Simulation summary

Within DFT-PBEsol, Ca₃PdIn₃Sn₂ [P6̄2m, hexagonal] (remark: without LO-TO splitting) is found to have a top optical phonon of 192 cm⁻¹.

MgNiSi [P4/nmm, tetragonal] was studied in DFT-PBEsol (remark: without LO-TO splitting), where its top optical phonon equals 354 cm⁻¹.

Mg₂Cu₃P [P6₃/mmc, hexagonal] was studied in DFT-PBEsol (remark: without LO-TO splitting), where its top optical phonon equals 354 cm⁻¹.

YTi₆Sn₄ [R3̄m, rhombohedral] was studied in DFT-PBEsol (remark: without LO-TO splitting), where its top optical phonon equals 256 cm⁻¹.